| compound | space group | case | functional | remark | result |
|---|---|---|---|---|---|
| ordered RhAs$_{0.5}$Sb$_{0.5}$ | P2$_1$/c, no. 14 | - | EV93 | - | density of states N(E) averaged over approximately E$_F$ ± 0.4 eV 0.471 states/eV per atom |
| CoTl2GeO6 | R3 | - | N12 | - | density of states N(E) averaged over approximately E$_F$ ± 0.4 eV 0.321 states/eV per atom; spin polarization P close to the Fermi level -69.28 %; maximum spin magnetic moment on a single atom 2.524 μ_B |
| Sc$_2$Zr$_3$Co$_2$ | P$\bar{1}$, no. 2 | - | DFT (PBEsol) | - | density of states N(E) averaged over approximately E$_F$ ± 0.4 eV 1.133 states/eV per atom |
| In$_3$AsSb$_2$ | C2/m, no. 12 | tellurium substituting for antimony (next to 5 In and 1 Sb), site fraction 1/8 | optPBE-vdW | - | density of states N(E) averaged over approximately E$_F$ ± 0.4 eV 0.421 states/eV per atom |
| MgSn2 | R32 | In substituting for Mg, 1 in 8 | DFT (LDA) | doubtful | density of states N(E) averaged over approximately E$_F$ ± 0.4 eV 0.416 states/eV per atom |
| USi$_3$ | Pm$\bar{3}$m, no. 221 | strontium substituting for uranium, site fraction 1/8 | DFT (r2SCAN) | - | density of states N(E) averaged over approximately E$_F$ ± 0.4 eV 0.728 states/eV per atom |
| CuAl2-type FeGe$_2$ | - | magnesium substituting for germanium, site fraction 1/16 | DFT (r2SCAN) | - | density of states N(E) averaged over approximately E$_F$ ± 0.4 eV 0.415 states/eV per atom; spin polarization P close to the Fermi level -11.03 %; total magnetization of the cell 14.15 μ_B; maximum spin magnetic moment on a single atom 2.183 μ_B |
| Co$_2$NiAl$_5$ | R$\bar{3}$m, no. 166 | - | DFT (PBEsol) | - | density of states N(E) averaged over approximately E$_F$ ± 0.4 eV 0.823 states/eV per atom; spin polarization P close to the Fermi level -45.49 %; maximum spin magnetic moment on a single atom 1.247 μ_B |
| Sr6Au9Ag3Al10Cd2 | P2 | close pair | HISS | - | density of states N(E) averaged over approximately E$_F$ ± 0.4 eV 0.390 states/eV per atom |
| Sc$_3$O | P6$_3$22, no. 182 | - | DFT (r2SCAN) | - | density of states N(E) averaged over approximately E$_F$ ± 0.4 eV 1.169 states/eV per atom |
| Pd$_2$Te$_2$SeS | - | boron substituting for selenium in a sheet, site fraction 1/4 | r²SCAN-L | - | density of states N(E) averaged over approximately E$_F$ ± 0.4 eV 0.466 states/eV per atom |
| V$_6$PtGa | Pm$\bar{3}$, no. 200 | - | DFT (LDA) | - | density of states N(E) averaged over approximately E$_F$ ± 0.4 eV 1.262 states/eV per atom |
| IrGa$_4$Al | I4/mcm, no. 140 | silver substituting for iridium, 12.5% Ag-doped | DFT (PBEsol) | - | density of states N(E) averaged over approximately E$_F$ ± 0.4 eV 0.346 states/eV per atom |
| Sc10Ga3Sb3 | P-62m | neutral Sc-on-Sb antisite, 32-atom cell | hybrid DFT (HSE06) | - | density of states N(E) averaged over approximately E$_F$ ± 0.4 eV 0.578 states/eV per atom |
| Co$_2$HfSi$_2$ | I4/mmm, no. 139 | bismuth substituting for silicon, 25% Bi-doped | DFT (LDA) | - | density of states N(E) averaged over approximately E$_F$ ± 0.4 eV 0.724 states/eV per atom; total magnetization of the cell 0.000 μ_B; maximum spin magnetic moment on a single atom 0.000 μ_B |
| GaAl3N2As2 | Pm | Si substituting for Al (site 1 of 3), 1 in 12 | hybrid DFT (HSE06) | - | density of states N(E) averaged over approximately E$_F$ ± 0.4 eV 0.082 states/eV per atom |